DFT results

O solute at the Rh(111)∥bcc-Ta(110) CSL interface, areal solute density 1/0.75 nm⁻², commensurate 6:5 surface cells, θ = 19.5°, ε(Ta) = -0.4%, -2.4% by r2SCAN (remark: not checked against measurements; an idealized interface, with no sites tried inside the Ta; the host has moments that may be an artifact; the conductor would break within itself first) → free surface segregation energy, bulk Rh interstitial site → Rh fracture surface (negative when surface-bound) -3.22 eV
O at the Rh Σ3 (112)[1-10] symmetric tilt GB (fcc), one segregated atom for every 0.71 nm² of boundary by r2SCAN (remark: not checked against measurements) → surface binding energy of the solute relative to an interstitial site in bulk Rh, negative for binding, at the most stable site on either fracture surface -3.34 eV